{"compound": "Mn3Co3GaGe", "space_group": "P4mm", "method": "DFT (PBEsol)", "net magnetic moment [μB per atom]": 1.18}
{"compound": "trigonal In₂GaP₃", "space_group": "P3m1, No. 156", "method": "mBJ", "calculated smallest direct gap [eV]": 1.371}
{"compound": "tetragonal SrAl₂Te₄", "space_group": "I422, No. 97", "method": "PET-OMat-S (machine-learned potential)", "elastic constant C44 [GPa]": 16.43, "Poisson's ratio (Hill average)": 0.251, "longitudinal speed of sound in a polycrystal [km/s]": 3.003, "transverse speed of sound in a polycrystal [km/s]": 1.731, "elastic Debye temperature [K]": 176.2}
{"compound": "Y2Si3N4O3", "space_group": "P-421m", "method": "rSCAN", "calculated smallest direct gap [eV]": 3.911}